DFT results

1. Bi2GaZr5Hf (Amm2, orthorhombic): LAK (remark: doubtful: it includes the strain energy of another functional's geometry) mixing enthalpy with respect to P-62m Hf6GaBi2 and P-62m Zr6GaBi2 -18.25 meV atom⁻¹